First-principles data

1. initially bare monoclinic ZrO2(-111), after adsorbing 1.5 HCl per nm², 1.33 nm² cell: r2SCAN+rVV10 highest occupied state of the slab's upper half relative to the vacuum level -7.13 eV, conduction band edge of the slab's upper half on the absolute (vacuum) scale -2.92 eV
2. cubic IrAl (space group Pm-3m), vacancy-mediated iridium self-diffusion, native-atom diffusion, not impurity diffusion: optB86b-vdW on r2SCAN geometries (remark: not checked against measurements; activation energies built on it missed their lab check) activation energy for migration in three dimensions 4.67 eV
3. compacted amorphous SiO2, reaction Si-O + H2 → Si-H + H-O of one molecule with one Si-O bond, attack on the Si of an SiO4 unit at one 1.65 Å bond chosen for a low saddle point, leaving O shared by 2 Si with a bridging angle of 123°: r2SCAN+rVV10 (remark: barely checked against measurements; the glass is a bond-switching model; probably about 0.2 eV too low, to judge by coupled cluster on molecules) energy of the activated complex relative to the free gas and the bare glass 1.73 eV, reaction barrier measured from the molecule's most stable state beside the bond 1.68 eV
4. clean Ge(001)-(2×1) apart from the reaction site, reaction F* + H* → HF(g) (recombinative desorption) at the two atoms of one dimer (Ge-F and Sn-H), 2.56 nm² supercell: rev-vdW-DF2//r2SCAN+rVV10 (remark: r2SCAN+rVV10 missed its lab check on barriers) activation energy E_a 1.40 eV, backward barrier from the adsorbed products 0.68 eV
5. a-Si3N4 (NH2 areal density = 4.3 nm⁻², NH areal density = 4.3 nm⁻²), etch step (*N)2(*NH)SiF + HF(g) + HF(g) → (*N)2SiF2 + *NH2 + HF(g) (HF breaking the Si-N back bond (to *NH), with a second HF as the proton's relay), 1.16 nm² slab cell, reaction at the Si with starting bonds of 1.61 Å to F and 1.70, 1.78 and 1.82 Å to N, of which the 1.70 Å one is cleaved: r2SCAN+rVV10 (remark: one patch of a glass that a learned potential made; one site of one small amorphous model; the saddle covers only a later part of the step; the surface is metastable, as it has a lower form) ΔZPE (separated reactants → TS) 0.19 eV
6. calcium and tin co-doped AlN, rocksalt phase, at 16.7% and 16.7% of the cation sites, respectively, 0 GPa, Al32Ca8Sn8N48 quasirandom supercell, single configuration: r2SCAN+rVV10 (remark: not checked against measurements) a-axis lattice parameter 4.314 Å
7. bare monoclinic HfO2(-111), F atom (bonded to Hf of the surface) of reacted ClF3 (split into ClF (on O) and 2 × F (on Hf)), coverage 0.76 per nm²: r2SCAN ΔSCF on r2SCAN+rVV10 geometries (remark: not checked against measurements; other products may be lower) ΔBE F 1s vs. gaseous ClF3 reference averaged over 3 F atoms bonded to Cl -3.38 eV, initial-state F 1s core-level shift vs. F bonded to Cl in gas-phase ClF3, averaged over 3 such atoms -2.03 eV, core-hole screening (final-state) term of the F 1s shift relative to F bonded to Cl in gaseous ClF3, a 3-atom average -1.35 eV
8. antimonselite (Sb2Se3), selenium-site fluorine (F_Se), 4c Wyckoff site, 3 Sb neighbors, mean distance 2.87 Å: DD-RSH-CAM (remark: this method missed its lab check) trap level E_t − E_v (+1/-1) 1.11 eV, trap depth E_c − E_t (+1/-1) 0.26 eV
9. Si0.5Ge0.5(100), with OH on each dimer's Si and H on its Ge, on alternate sides of the row, C atom (in C2H5; bonded to 3 H and C) of reacted AlEt3 (split into C4H11AlO (with OH from the slab, with no bond to the surface) and C2H5 (on Si)), coverage 0.82 per nm²: HSE06 ΔSCF on r2SCAN+rVV10 geometries (remark: not checked against measurements; one random arrangement of the alloy; other products may be lower) C 1s binding energy shift relative to C bonded to 3 H and C in gas-phase AlEt3 -1.18 eV
10. alpha-Al2O3 (space group R-3c), C on Al's site next to Ga on Al's site, charge +2, spin 1/2, about C1 symmetry, nucleus: Al with 6 O at 1.83 to 1.97 Å, 1.86 Å from the atom with the most spin: HSE06 hybrid DFT ²⁷Al quadrupolar coupling constant -2.18 MHz, asymmetry parameter η 0.78, atomic spin population (Voronoi partitioning) -0.008 electrons, s-projected spin magnetization within the atom's PAW sphere -0.003 electrons, PAW-sphere p spin population of the atom -0.005 electrons, d contribution to the site's PAW-sphere spin magnetisation -0.001 electrons
11. V_Ga near the interface of Al2SiO5 with the (0001) face of GaN, interface 1: Ga-polar GaN(0001) against Al2SiO5, site 3.5 Å into GaN with 4 N neighbours: r2SCAN meta-GGA (remark: one site in one model; the defect moves or rebonds away from this site; includes a wider rearrangement of the stack; not converged with the cell's size; the same calculation in HSE06 missed its lab check) U_eff (q = +2) 0.77 eV, U_eff (q = +1) -0.43 eV
12. interstitial C near the interface of SiO2 with the ±c faces of 4H-SiC, 2.1 Å into the amorphous SiO2 from interface 1, the Si face, (0001), of 4H-SiC against SiO2, bonded to 1 O at charge +2, bonded to 1 H + 1 O + 1 Si at charge -1: TASK (remark: one site in one model; one charge is only metastable; the defect moves or rebonds away from this site; the same calculation in HSE06 missed its lab check) E(+1/0) − E_V in terms of the 4H-SiC valence band edge -0.06 eV, E(0/-1) − E_V in terms of the 4H-SiC valence band edge 3.34 eV
13. a-InGaO (In:Ga = 1:2), O atom (bonded to 3 In; 3.41 Å from the defect) at an O vacancy (charge +2; the missing O was bonded to 2 Ga; nearest metals Ga at 2.2 Å, Ga at 2.7 Å, Ga at 2.9 Å, In at 3.4 Å and In at 3.5 Å): LAK on r2SCAN geometries (remark: such values missed their lab check; a learned potential made the glass) oxygen-17 quadrupolar coupling C_Q 4.33 MHz
14. zircon-type ZrSiO4, oxygen-site nitrogen (N_O), μ_tot(q = +5) = 0 μB, μ_tot(q = +4) = 1 μB, q = +4 in a metastable atomic configuration: HSE06 hybrid DFT (remark: it has rearranged away from the named sites; the same atoms are lower as another defect; a lower electronic state was found; an unsure charge correction; one vibration describes it poorly; such barriers missed their lab check, and real ones can be far lower) classical hole capture barrier at charge +4 from the configuration coordinate diagram 1.16 eV
15. In2O3 in the amorphous phase, O atom (neighbours In at 2.12 Å (which has 5 O), In at 2.14 Å (6 O), In at 2.22 Å (5 O), In at 2.28 Å (6 O)), pristine structure from quench run 7, 1 eV line broadening, absolute energy scale set by the measured peak of ZnO: r2SCAN with a full core hole (remark: such values missed their lab check; a learned potential made the glass) oxygen K-edge XAS onset (0.25 Mb cross-section threshold) 531.78 eV, center of gravity of the O K-edge absorption from 528 to 548 eV 538.17 eV, O K-edge XAS peak position (1st of 2 peaks) 533.4 eV, E_peak (O K-edge XAS, 2nd of 2 peaks) 539.7 eV
16. adsorbate-free Pd (111) facet, reacted AlEt3 (split into C2H5Al (on Pd) and 2 × C2H5 (on Pd)), coverage = 0.95/nm2: r2SCAN on r2SCAN+rVV10 geometries (remark: other products may be lower) work function Φ of the adsorbate/substrate system 4.40 eV